According to GW (G0W0@r²SCAN), monoclinic MgHfTi₂O₇ (C2, #5) has a theoretical widest gap near the Fermi level of 6.242 eV and a theoretical gap between filled and empty levels of 6.242 eV. According to r²SCAN, the (11-20) surface of MgLa2MnO6 (R-3) (8.2 Å film) has an ionization energy of 6.00 eV. According to SevenNet-0 (machine-learned potential), the (11-20) surface plane of hexagonal SrHOCl (P6₃mc, #186) (film thickness 4.1 Å) has a surface energy of 0.41 J/m2. According to GGA-PBEsol, Sr5Bi2O2 (P4/mmm) has an elastic constant C33 of 85.85 GPa, an elastic constant C44 of 25.88 GPa, a Poisson's ratio (Hill average) of 0.262, a longitudinal speed of sound in a polycrystal of 3.729 km/s, a transverse speed of sound in a polycrystal of 2.116 km/s and an elastic Debye temperature of 230.1 K. At the HSE level, the (11-20) surface plane of hexagonal TaW₂MoN₄ (P-6m2, #187) (film thickness 4.3 Å) (remark: doubtful: it includes the strain energy of another functional's geometry) shows a surface energy of 2.77 J/m2. According to r²SCAN+SOC, a neutral vacancy on the Te sublattice (VTe) (next to 2 Bi and 4 In) in tetragonal In₃BiTe₄ (I4/mmm, #139) (32-atom supercell, elemental reference states) (remark: doubtful: it includes the strain energy of another functional's geometry) has a formation energy of 1.38 eV. At the DFT-LDA level, neutral Nb on the Ir site (NbIr) (next to 11 Ir and 1 Nb) in tetragonal NbIr₈ (I4/mmm, #139) (cell size N_atoms = 27) shows a density of states within about 0.4 eV of the Fermi level of 0.909 states/eV per atom. At the HSE level, monoclinic Rb₂CaZn₂SeS₃ (Cm, #8) shows a shear modulus (Hill average) of 17.32 GPa, a Young's modulus (Hill average) of 43.49 GPa, an energy of mixing from Rb2CaZn2Se4 and Rb2CaZn2S4 in the C2/m structure of -1.013 meV/atom, a Poisson's ratio (Hill average) of 0.255, a longitudinal speed of sound in a polycrystal of 3.809 km/s and a transverse speed of sound in a polycrystal of 2.183 km/s.